DFT results

[r2SCAN on r2SCAN+rVV10 geometries] t-HfO2 (110) slab in vacuum (P42/nmc, 6 cation layers), top and bottom surfaces each with 1 O swapped for as many NH per 26 Å², Miller indices of the 3.6 × 3.6 × 5.2 Å cell (remark: not checked against measurements; the film left that phase as it relaxed, and what it became depends on the search; sensitive to the arrangement of H): magnitude of the difference between its faces' vacuum levels = 0.00 eV